First-principles data

Task: estimate the LAK result for TeZn (P6_422) (+2.25% strain applied along the [0001] axis).
Answer: theoretical band gap 1.00 eV
In the lab, unstrained TeZn (F-43m) shows a band gap of 2.3 eV (300 K).

Q: What does HISS give for ordered WNbS0.5Se3.5 (P3m1)?
A: The theoretical band gap is 0.00 eV.

Q: What does HISS give for Sr4N2BrI (R-3m)?
A: The theoretical band gap is 3.33 eV.

Task: estimate the LDA (VWN) result for MgZnHg2O4 (P-1).
Answer: theoretical band gap 1.31 eV

Task: estimate the HSE result for HoCo3B2 (P6/mmm).
Answer: theoretical band gap 0.00 eV

Q: What does HSE give for NaSSe2Tl (Cm)?
A: The theoretical band gap is 1.51 eV.

Q: What does evGW0@r2SCAN give for BeHg3S3Te (R3m)?
A: The theoretical band gap is 1.16 eV.

Task: estimate the DFT-LDA result for Al3As2B2P3 (R3m).
Answer: theoretical band gap 0.29 eV

Q: What does HSE give for Au2CdSe2SiTe2 (Fmm2)?
A: The theoretical band gap is 0.33 eV.

Q: What does r²SCAN give for Li2O (Fm-3m) (+6.75% shear strain between [001] and [110])?
A: The theoretical band gap is 5.67 eV.
In the lab, unstrained Li2O (Fm-3m) shows a band gap of 8.0 eV (single crystal).

Task: estimate the HSE result for CuAlO2 (R-3m).
Answer: theoretical band gap 2.43 eV

Q: What does SCAN give for SrThBr6 (R-3) (-1% biaxial strain in the (0001) plane)?
A: The theoretical band gap is 4.43 eV.